Simulation summary

r²SCAN with semicore states predicts that a Zn atom (bonded to 3 O at 1.87 to 1.95 Å) in amorphous oxide of Ga and Zn in the atomic ratio 1:2 (melt-quench model no. 4, without defects) (remark: such values missed their lab check; a learned potential made the glass) has a ⁶⁷Zn C_Q of 50.1 MHz.
HSE06-D3(BJ)//r²SCAN+rVV10 predicts that the ligand transfer F* + CCl4 → Cl* + CFCl3, which hands Cl to a top Si atom (originally bonded to 3 O and 1 F) on am-SiO₂ with 4.1 F per nm² of surface (A = 1.45 nm² per surface cell) (remark: not checked against measurements; one patch of a glass that a learned potential made; the surface is metastable, as it has a lower form) has a ΔE_ads before reaction (negative if bound) of -0.56 eV, a reaction energy ΔE = E(separated products) − E(separated reactants) of 0.28 eV, a ΔE from separated reactants to adsorbed products, prior to desorption of 0.11 eV and a product desorption energy of 0.18 eV.
r²SCAN gives one additional C atom incorporated in an amorphous Ti₃₅Si₂₂N₄₃ matrix (one periodic cell, energetically preferred site, d(Ti) = 2.04, 2.11, 2.11, 2.12, 2.15, 2.18 Å) (remark: a most stable site has a host atom moved to another place, and a lower one may have been missed; a learned potential made the glass) a C net atomic charge (Bader partitioning) of -2.08 e, an approximate partial atomic volume of carbon of 7.1 Å^3 and a max. host atom displacement (N moves most) of 2.98 Å.
HSE06-D3(BJ)//r²SCAN+rVV10 predicts that the etch step CH3F(g) → CH3 (on 1 O) + F (on 2 Sr), with the surface's Ti-O parted (CH3F breaking its C-F bond) on tetragonal SrTiO₃(001) exposing a bare SrO surface plane (A = 1.21 nm² per surface cell) (remark: not checked against measurements) has a ΔE_ads before reaction (negative if bound) of -0.45 eV and an E(product) − E(separated reactants) of -1.72 eV.
r²SCAN+rVV10 gives the etch step (*Si)2(*SiBr)SiBr + MeOH(g) → (*Si)2(*SiBr)Si(OCH3) + HBr(g) (MeOH replacing Br) on Br/Si(100)-(2×1) with Br-Si-Si-Br dimers (1.18 nm² slab model) a bond length d_Si–O in the product for the bond formed in the reaction of 1.63 Å.
rev-vdW-DF2 with spin-orbit coupling gives a H-WTe₂ monolayer on a polar monolayer of CuInP₂S₆ (√3×√3 on 1×1 cells, rotated by 30°, the polar layer strained to fit, the polar layer's dipole towards H-WTe2, which lies on its side with the Cu) (remark: not checked against measurements) a VBM vs. top-side vacuum level at Γ (supercell, folded BZ) of -4.647 eV, a projected weight of the highest-energy valence band state on layer 1 from the bottom of 1 %, a projected weight of the highest-energy valence band state on layer 2 from the bottom of 99 %, a vacuum-aligned CBM (top-surface vacuum, supercell Γ) of -4.135 eV, a fraction of the CBM state localized on layer 1 from the bottom of 90 % and a fraction of the CBM state localized on layer 2 from the bottom of 10 %.
TASK gives the oxygen interstitial (O_i) in the vicinity of the monolayer WSe₂/a-HfO₂ interface (z = 6.8 Å into a-HfO₂ (z = 0 at interface 2), bonding neighbors: q = 0, 2 Hf + 1 O, and q = -2, 3 Hf) (remark: one site in one model; one charge is only metastable; its depth differs with its charge; the same calculation in HSE06 missed its lab check) a trap level Et(0/-2) measured from EV of the WSe₂ monolayer of -0.64 eV.
LAK on r²SCAN geometries predicts that an O atom (bonded to 3 In; 2.86 Å from the defect) at an O vacancy holding one H (charge +1; as H on metal; the missing O was bonded to 1 In and 2 Ga; nearest metals In at 1.6 Å, Ga at 1.9 Å, Ga at 3.2 Å, In at 3.2 Å and Ga at 3.3 Å) in amorphous In-Ga oxide (In:Ga = 2:1) (remark: such values missed their lab check; a learned potential made the glass; includes a lasting rearrangement of the glass) has a ¹⁷O quadrupole coupling C_Q (eQV_zz/h) of 4.22 MHz.